Computed values

[PBEsol ΔSCF on r2SCAN+rVV10 geometries] bare bixbyite In2O3(111), surface In atom (bonded to 4 O, and to Cl of the adsorbate; 0.8 Å below the adsorbate-free surface's top heavy atom) beside reacted TiCl4 (split into Cl3Ti (on In and O) and Cl (on In)), coverage 0.56 per nm² (remark: its lab check passed, but had no case like this; other products may be lower): core-level In 3d5/2 binding-energy shift (relative to the substrate's own line) = 0.25 eV
[PBEsol + non-self-consistent spin-orbit coupling on rescaled r2SCAN geometries] zirconium disilicide (ZrSi2) (Cmcm), freestanding 0.48 nm (110) film, 8 atomic layers, symmetric Si termination, as-cut d12 = 0.37 Å to the subsurface Si layer (remark: partly reconstructed from the ideal cut): density of states at the Fermi level = 0.322 states/(eV atom)